CrNi5As in P4/mmm | r2SCAN + SOC | orbital magnetic moment of chromium with spins along c: 0.014 μ_B | orbital moment μL of Cr for spins parallel to the a axis: 0.027 μ_B
Nb2Ni3Si in R-3m | r2SCAN + SOC | orbital magnetic moment of niobium with spins along c: -0.003 μ_B | orbital moment μL of Nb for spins parallel to the a axis: -0.004 μ_B
Ni7RhPt2 in P-1 | r2SCAN + SOC | m_orb(Rh) for M ∥ [1 0.17 −0.26]: 0.019 μ_B | m_orb(Pt) for M ∥ [1 0.17 −0.26]: 0.051 μ_B | m_orb(Rh) for M ∥ [1 −0.05 0.95]: 0.035 μ_B | m_orb(Pt) for M ∥ [1 −0.05 0.95]: 0.071 μ_B
FePd5Pt6 in Immm | r2SCAN + SOC | Fe orbital moment for magnetization along the b axis: 0.081 μ_B | orbital moment μL of Fe for spins parallel to the a axis: 0.090 μ_B